Computed values

## rhombohedral cobalt vanadium selenide Co3VSe4 (space group #160)
r2SCAN results
theoretical hydrostatic deformation potential of the lowest direct gap (dE/d ln V): 0.20 eV
volume dependence of the magnetic moment, ∂ln m/∂ln V: 0.36
bulk modulus: 37.7 GPa

## hexagonal intermetallic Sc3NiPd2Sn3 (space group #189)
r2SCAN results
shortest Ni–Sn bond length: 2.63 Å
shortest Pd–Sn bond length: 2.77 Å
shortest Sc–Pd bond length: 2.89 Å

## K2NiF4-type CdCl4Cs2 (space group #139)
r2SCAN+rVV10 results
E(VB) − E(VB−1): 0.01 eV

## ZnNiFeF6 (space group P42nm)
r2SCAN+U results
linear pressure coefficient of E_g: 18.4 meV/GPa
theoretical V(dE_g/dV): -2.16 eV
theoretical hydrostatic deformation potential of the lowest direct gap (dE/d ln V): -2.17 eV
volume dependence of the magnetic moment, ∂ln m/∂ln V: 0.04
bulk modulus: 118 GPa

## monoclinic Cu3I2O6Se2 (space group #12)
r2SCAN+U+rVV10 results
formation energy relative to the convex hull: 38 meV per atom
mass density: 4.81 g cm⁻³
formation energy with SOC: -0.691 eV per atom

## orthorhombic BrCl3CsRe (space group #40)
r2SCAN+rVV10 shifted to the HSE06 gap results
RI (long-wavelength limit): 2.20
ε_∞: 4.86
n at 589 nm: 1.76
optical birefringence (λ → ∞): 0.187
refractive-index anisotropy at 589 nm: 0.606
direct absorption onset at α = 1 μm⁻¹: 1.87 eV

## monoclinic rubidium gold oxide Rb5AuO (space group #15)
r2SCAN results
unscreened plasma frequency: 1.34 eV
square root of the mean-square Fermi velocity: 2.96 ×10⁵ m/s
product of resistivity and mean free path: 85.5 ×10⁻¹⁶ Ω m²
ħω_p,min: 1.15 eV
maximum plasma frequency: 1.47 eV
best-axis ρλ: 73.7 ×10⁻¹⁶ Ω m²

## BaWF6 (space group C2/m)
HSE06 results
maximum absolute site-projected moment within W spheres: 0.91 Bohr magnetons

## Ta2Ru5Ge (space group Pbam)
r2SCAN results
avg. Bader vol. (Ta): 12.2 Å^3
avg. Bader vol. (Ru): 15.8 Å^3
avg. Bader vol. (Ge): 12.9 Å^3

## pyrostilpnite (Ag3S3Sb)
r2SCAN results
centre of gravity of the occupied S 3p states with respect to the top of the valence band: -2.95 eV

## orthorhombic intermetallic CrPd6Cu5 (space group #65)
r2SCAN results
per-atom electron population of the occupied Cr(3d) states: 4.8
band center ε_3d − E_F of occupied Cr states: -1.91 eV
per-atom electron population of the occupied Pd(4d) states: 9.4
band center ε_4d − E_F of occupied Pd states: -2.80 eV
per-atom electron population of the occupied Cu(3d) states: 9.8
band center ε_3d − E_F of occupied Cu states: -2.12 eV

## triclinic ruthenium aluminum silicide Ru3Al2Si3 (space group #2)
HSE06 results
theoretical direct band gap: 0.60 eV
theoretical fundamental gap including spin–orbit effects: 0.60 eV
theoretical smallest same-k valence-to-conduction gap with SOC: 0.60 eV